Simulation summary

[r2SCAN+rVV10] hydroxyl-covered α-phase Al2O3(0001), terminal OH 5.1 nm⁻², bridging OH 5.1 nm⁻², etch step *Al + *OH + HCl(g) → *Al-Cl + H2O(g) (HCl turning OH into H2O), in-plane cell area of 1.37 nm²: Al–Cl distance of the newly created bond at the product geometry = 2.11 angstrom